First-principles data

Task: estimate the DFT (r2SCAN) result for V4Ga2N in I41/amd.
Answer: average volume per atom 13 Å³ per atom

Task: estimate the DFT (r2SCAN) result for V36CrRh17C18 in P-6m2 (ISPIN = 1).
Answer: average volume per atom 11 Å³ per atom

Task: estimate the r2SCAN+rVV10 result for Hf10In3Sb3 in P-62m.
Answer: surface energy of the most stable facet and termination 1.16 J m-2 and WF of the most easily formed facet in its most stable termination 4.02 eV

Q: What does DFT (r2SCAN) give for Ba6Rh in Pnma?
A: The mass per unit volume is 3.80 g cm⁻³, the E_coh is 2.68 eV/atom and the density of states at the Fermi level is 0.90 per eV per atom.

Task: estimate the r2SCAN+rVV10 result for Na3OCl in Pm-3m.
Answer: formation energy -1.7 eV/atom

Q: What does r2SCAN+rVV10 give for Ge2Sb2Se5 in P-3m1?
A: The mass per unit volume is 5.80 g cm⁻³, the energy above the lowest-energy combination of other phases is 41 meV per atom and the E_coh is 3.24 eV/atom.

Task: estimate the hybrid DFT (HSE06) result for HgCdTeS in R3m (carriers: electrons).
Answer: minimum vertical separation between the two lowest conduction bands near the CBM (HSE06 without SOC, up to 5 eV) 1.86 eV

Task: estimate the DFT (r2SCAN) result for Ag2HgSiSe3S in Cm.
Answer: hydrogenic donor binding energy 11.2 meV, donor Bohr radius 45.6 Å and effective static dielectric constant seen by a point charge 14.1

Task: estimate the r2SCAN+rVV10 result for La11Ni4Ag9 in Cmmm.
Answer: average volume per atom 24 Å³ per atom

Task: estimate the r2SCAN+rVV10 result for Na3CuSe2 in R-3c.
Answer: net magnetization 0.0 μ_B/atom

Task: estimate the hybrid DFT (HSE06) result for Ti2SnO6 in P-31m.
Answer: average volume per atom 11 Å³ per atom

Q: What does DFT (r2SCAN) give for the (10-11) surface of Sr3Mg16 in P63/mmc (remark: on the first side of (10−11), nearest to Sr)?
A: The dissociative adsorption barrier of gas-phase H2 (r2SCAN) is 0.023 eV.

Task: estimate the DFT (r2SCAN) result for the (201) surface of HfNi4As2 in P42/mnm (ISPIN = 1).
Answer: work function 4.5 eV

Q: What does DFT (r2SCAN) give for a neutral oxygen vacancy defect in SrB4O7 in Pmn21 (O-rich regime)?
A: The formation energy is 6.3 eV.

Q: What does DFT (r2SCAN) give for the (11-20) surface of Chevrel-phase LaMo6Se8?
A: The E_ads(H) from r2SCAN is 0.21 eV, the ΔE_OH* (r2SCAN) is -0.956 eV and the ΔE(H*) − ΔE(OH*) computed with r2SCAN is 1.17 eV.

Q: What does DFT (r2SCAN) give for Na2Mg5InSn2 in P63/mmc?
A: The average volume per atom is 27 Å³ per atom.